With HSE06 hybrid DFT, we obtain for Yb2NiPdSb2 [P-4m2] (remark: 4f moments left out) an average DOS within approximately ±0.2 eV of the Fermi level of 0.532 states/eV per atom and a largest local spin magnetic moment μ_spin of 0.001 μ_B.
With PET-MAD-S 1.6 (machine-learned potential), we obtain for Mo15Sn2Se19 [R-3c] (-3% (0001) biaxial strain, out-of-plane dimension fixed) a strain energy of 10.80 meV atom⁻¹ and a ⟨σ_∥⟩ (tension positive) of -2.756 GPa.
With DFT (PBEsol), we obtain for HfCoSi [Pnma] a V/N of 14.0 Å3/atom.
Calculations on Eu2H3Cl [P-3m1] (+2.4% (0001) biaxial strain, out-of-plane dimension fixed) with PBEsol+SOC yield a total magnetic moment per atom of 2.32 μB/atom.
With r2SCAN meta-GGA, we obtain for MnPd3Ni4 [I4/mmm] a V/N of 12.7 Å3/atom.
Calculations on Zr3Au2In [P4/mmm] with r2SCAN meta-GGA yield a unit-cell edge length a of 3.142 Å, a c-axis lattice parameter of 12.37 Å, a density of 10.64 g/cc, an average nearest-neighbor distance ⟨d_NN⟩ of 3.000 Å, a min. Au–1NN distance of 2.967 Å and a distance from gold to the furthest atom in its first coordination sphere of 3.142 Å.
Calculations on YTiAu6 [P1] (P1 ordered phase, 67% dissimilar pairs) with WC (remark: doubtful: it includes the strain energy of another functional's geometry) yield an energy relative to the Pmm2 ordering of 6.707 meV atom⁻¹.
With HSE06@PBE, we obtain for ordered CdSe0.5Te0.5 [P-4m2] a computed direct gap E_g,dir of 1.212 eV.